First-principles data

LaYO3 (lanthanum yttrium oxide) (space group R-3, #148), biaxially strained by +1.5% in the (11-20) plane by PET-MAD-S 1.6 (machine-learned potential) → E_strain 3.757 meV/atom, average in-plane stress (σ_xx + σ_yy)/2 (tensile > 0) 2.460 GPa
ordered NbSn1.5Ge0.5 (space group Fdd2, #43), -1.2% [001] uniaxial strain by PET-MAD-S 1.6 (machine-learned potential) → E_strain 0.135 meV/atom, uniaxial stress (tension positive) -0.278 GPa
HfTi2Zn2Al2 (space group C2/m, #12), biaxially strained by +2.25% in the (001) plane by PET-MAD-S 1.6 (machine-learned potential) → E_strain 10.02 meV/atom, average in-plane stress (σ_xx + σ_yy)/2 (tensile > 0) 4.352 GPa
beta-InSe (space group P63/mmc), +2% uniaxial strain along [0001] by r2SCAN+D3(BJ) → E_strain 1.012 meV/atom, uniaxial stress (tension positive) 0.514 GPa
TiPdSi2 (space group P4/mmm, #123), biaxially strained by -1% in the (001) plane by MACE-MPA-0 (machine-learned potential) → E_strain 1.422 meV/atom, average in-plane stress (σ_xx + σ_yy)/2 (tensile > 0) -1.679 GPa
Fe7Ni2 (space group P-3m1), +2.4% biaxial strain in the (0001) plane by MEAM (force field) → E_strain 14.40 meV/atom, average in-plane stress (σ_xx + σ_yy)/2 (tensile > 0) 7.907 GPa
K2AgCl (space group Cmcm, #63), [001]–[100] shear strain: +4.5% by MACE-MPA-0 (machine-learned potential) → E_strain 1.456 meV/atom, τ 0.296 GPa
Nb4Co3Ni3Cu2 (space group Pm, #6), biaxially strained by +1.6% in the (001) plane by HSE06 → E_strain 6.796 meV/atom, average in-plane stress (σ_xx + σ_yy)/2 (tensile > 0) 5.238 GPa